Calculated properties

A nearest-neighbor V_{Si}–F_{O} pair in zircon-type hafnium silicate was studied in r²SCAN (remark: the host may rearrange around F_O–v_Si(+2); a lower state of F_O–v_Si(+2) may be missing; F_O–v_Si(+1) can rearrange into a lower defect; the host may rearrange around F_O–v_Si(+1); F_O–v_Si can rearrange into a lower defect), where its charge-state transition level (1+/2+) referenced to the VBM equals 0.41 eV. Within HSE06, the (-113) facet of potassium orthostannate (K4SnO4) [P-1] (outermost layer O, subsurface K, from the bulk band edges) is found to have an IP of 5.1 eV. the (01-12) Mg2Ni3Ga surface [R-3m] (outermost layer half a plane of NiGa, subsurface Mg) was studied in r²SCAN, where its mean in-plane tensile surface stress equals 1.5 N/m. the (010) CdBeTe2 surface [Pmc21] (outermost layer Cd, subsurface Te, from the bulk band edges) was studied in HSE06, where its IP equals 5.3 eV. The In_{Sn} defect in Sr2Sn [Pnma] was studied in r2SCAN with HSE06 band edges, where its acceptor ionization energy (1-/0) equals 0.37 eV and its charge-state transition level (1-/0) under the CBM equals 0.22 eV. The Al_{Sn} defect in AgCuZnSnSe4 [I-4] was studied in HSE06, where its acceptor ionization energy (1-/0) equals 0.03 eV and its charge-state transition level (1-/0) under the CBM equals 0.76 eV. A nearest-neighbor N_{O}–Cl_{O} pair in monoclinic zirconium dioxide [P21/c] was studied in r²SCAN (remark: Cl_O–N_O(+5) may not be converged), where its charge-state transition level (3+/5+) referenced to the VBM equals 0.54 eV. The P_{Si} defect in Ag10Si4O13 [P-1] (Wyckoff 2i, x = 0.07, y = 0.97, z = 0.25, at equilibrium with the decomposition phases) was studied in r2SCAN with HSE06 band edges, where its E_form (EF at midgap) equals 0.29 eV.